Calculated properties

formula & space group & functional & result \\
\hline
Pd4Au3 & Immm & r²SCAN & Pd 4d orbital occupancy per atom 9.4; centre of gravity of the occupied Pd 4d states with respect to the Fermi energy -2.04 eV; Au 5d orbital occupancy per atom 9.7; centre of gravity of the occupied Au 5d states with respect to the Fermi energy -3.88 eV \\
TiRh & Cmmm & r²SCAN & Ti 3d orbital occupancy per atom 2.8; centre of gravity of the occupied Ti 3d states with respect to the Fermi energy -2.51 eV; Rh 4d orbital occupancy per atom 8.3; centre of gravity of the occupied Rh 4d states with respect to the Fermi energy -3.39 eV \\
Y2CmN3 & P-3m1 & r²SCAN & Y 4d orbital occupancy per atom 1.4; centre of gravity of the occupied Y 4d states with respect to the Fermi energy -2.55 eV; per-atom curium 6d orbital population (occupied states) 1.5; Cm 6d band centre vs. EF (occupied states) -2.62 eV; per-atom curium 5f orbital population (occupied states) 7.1; Cm 5f band centre vs. EF (occupied states) -2.29 eV \\
K2HBO2 & Cmc21 & r²SCAN & K 3p orbital occupancy per atom 6.0; occupied K 3p band centre relative to the VBM -12.50 eV; H 1s orbital occupancy per atom 1.1; occupied H 1s band centre relative to the VBM -3.12 eV; B 2p orbital occupancy per atom 1.4; occupied B 2p band centre relative to the VBM -3.64 eV \\
Ba2PdGa3Sn4 & P-4m2 & r²SCAN & Ba 5p orbital occupancy per atom 6.0; centre of gravity of the occupied Ba 5p states with respect to the Fermi energy -14.08 eV; Pd 4d orbital occupancy per atom 9.5; centre of gravity of the occupied Pd 4d states with respect to the Fermi energy -2.78 eV; Ga 4s orbital occupancy per atom 1.3; centre of gravity of the occupied Ga 4s states with respect to the Fermi energy -6.57 eV \\
Li4Ca2MgSi2N6 & C2/m & r²SCAN & Si 3p orbital occupancy per atom 1.1; occupied Si 3p band centre relative to the VBM -3.72 eV; N 2p orbital occupancy per atom 4.7; occupied N 2p band centre relative to the VBM -2.01 eV \\
Pd8AlSn2 & Immm & r²SCAN & Sn 5p orbital occupancy per atom 2.5; centre of gravity of the occupied Sn 5p states with respect to the Fermi energy -3.89 eV \\
NiRuZnGe & Pmmm & r²SCAN & Ni 3d orbital occupancy per atom 9.0; centre of gravity of the occupied Ni 3d states with respect to the Fermi energy -2.17 eV; Ru 4d orbital occupancy per atom 7.7; centre of gravity of the occupied Ru 4d states with respect to the Fermi energy -2.91 eV; Zn 3d orbital occupancy per atom 10; centre of gravity of the occupied Zn 3d states with respect to the Fermi energy -7.75 eV \\
CaMgAg & C2/m & r²SCAN & Ag 4d orbital occupancy per atom 9.9; centre of gravity of the occupied Ag 4d states with respect to the Fermi energy -5.25 eV \\
ordered Ga0.25Al0.75N & Cm & r²SCAN & Ga 4s orbital occupancy per atom 0.7; occupied Ga 4s band centre relative to the VBM -6.96 eV; Ga 4p orbital occupancy per atom 0.9; occupied Ga 4p band centre relative to the VBM -2.91 eV; Al 3p orbital occupancy per atom 0.8; occupied Al 3p band centre relative to the VBM -3.06 eV \\
Y2InN & R-3m & r²SCAN & N 2p orbital occupancy per atom 4.1; centre of gravity of the occupied N 2p states with respect to the Fermi energy -3.63 eV \\
nickel chromite (NiCr2O4) & Ima2 & r2SCAN+U & Ni 3d orbital occupancy per atom 8.1; occupied Ni 3d band centre relative to the VBM -3.69 eV; Cr 3d orbital occupancy per atom 4.1; occupied Cr 3d band centre relative to the VBM -2.32 eV; O 2p orbital occupancy per atom 5.1; occupied O 2p band centre relative to the VBM -3.92 eV \\
Sr2CuZn4Ga3 & P-4m2 & r²SCAN & Cu 3d orbital occupancy per atom 9.8; centre of gravity of the occupied Cu 3d states with respect to the Fermi energy -2.95 eV; Zn 3d orbital occupancy per atom 10; centre of gravity of the occupied Zn 3d states with respect to the Fermi energy -7.45 eV; Ga 4s orbital occupancy per atom 1.6; centre of gravity of the occupied Ga 4s states with respect to the Fermi energy -6.30 eV \\
Ga2AlCrO6 & R3 & r2SCAN+U & Cr 3d orbital occupancy per atom 4.1; occupied Cr 3d band centre relative to the VBM -1.90 eV; O 2p orbital occupancy per atom 5.0; occupied O 2p band centre relative to the VBM -3.30 eV \\
SrBi2ZrO6 & R3 & r²SCAN & Bi 6s orbital occupancy per atom 1.7; occupied Bi 6s band centre relative to the VBM -8.24 eV; Bi 6p orbital occupancy per atom 1.4; occupied Bi 6p band centre relative to the VBM -3.49 eV; Zr 4d orbital occupancy per atom 1.8; occupied Zr 4d band centre relative to the VBM -3.03 eV \\
K2MnBr4Cl2 & I4/mmm & r2SCAN+U+rVV10 & K 3p orbital occupancy per atom 6.0; occupied K 3p band centre relative to the VBM -12.32 eV; Mn 3d orbital occupancy per atom 5.1; occupied Mn 3d band centre relative to the VBM -4.23 eV; Br 4p orbital occupancy per atom 5.4; occupied Br 4p band centre relative to the VBM -1.76 eV \\
ThNp2F11 & Ibam & r2SCAN+U & Th 6d orbital occupancy per atom 1.1; centre of gravity of the occupied Th 6d states with respect to the Fermi energy -6.68 eV; Th 5f orbital occupancy per atom 0.5; centre of gravity of the occupied Th 5f states with respect to the Fermi energy -5.82 eV; Np 6d orbital occupancy per atom 1.0; centre of gravity of the occupied Np 6d states with respect to the Fermi energy -6.43 eV \\
Ba2EuReO6 & I4/m & r²SCAN & Re 5d orbital occupancy per atom 4.1; centre of gravity of the occupied Re 5d states with respect to the Fermi energy -5.75 eV; O 2p orbital occupancy per atom 5.0; centre of gravity of the occupied O 2p states with respect to the Fermi energy -4.53 eV \\
Y2Pt4Al3 & Cmce & r²SCAN & Y 4d orbital occupancy per atom 2.0; centre of gravity of the occupied Y 4d states with respect to the Fermi energy -3.04 eV; Pt 5d orbital occupancy per atom 9.0; centre of gravity of the occupied Pt 5d states with respect to the Fermi energy -3.90 eV; Al 3p orbital occupancy per atom 2.2; centre of gravity of the occupied Al 3p states with respect to the Fermi energy -3.82 eV \\
KGaH2 & Pnma & r²SCAN & H 1s orbital occupancy per atom 1.2; occupied H 1s band centre relative to the VBM -4.22 eV \\
Zr4Au2In5 & P2/m & r²SCAN & In 5p orbital occupancy per atom 2.2; centre of gravity of the occupied In 5p states with respect to the Fermi energy -2.92 eV \\
YPdZn4 & Cmcm & r²SCAN & Y 4d orbital occupancy per atom 2.7; centre of gravity of the occupied Y 4d states with respect to the Fermi energy -2.06 eV; Pd 4d orbital occupancy per atom 9.5; centre of gravity of the occupied Pd 4d states with respect to the Fermi energy -3.44 eV; Zn 3d orbital occupancy per atom 10; centre of gravity of the occupied Zn 3d states with respect to the Fermi energy -7.36 eV \\
La2MnPd3Sb4 & P-4m2 & r²SCAN & La 5d orbital occupancy per atom 2.1; centre of gravity of the occupied La 5d states with respect to the Fermi energy -2.66 eV; La 4f orbital occupancy per atom 0.2; centre of gravity of the occupied La 4f states with respect to the Fermi energy -1.75 eV; Mn 3d orbital occupancy per atom 5.5; centre of gravity of the occupied Mn 3d states with respect to the Fermi energy -3.41 eV \\
Sr2YAlCr2O7 & Ima2 & r2SCAN+U & Y 4d orbital occupancy per atom 1.3; occupied Y 4d band centre relative to the VBM -4.04 eV; Al 3p orbital occupancy per atom 0.7; occupied Al 3p band centre relative to the VBM -4.61 eV; Cr 3d orbital occupancy per atom 4.4; occupied Cr 3d band centre relative to the VBM -1.77 eV \\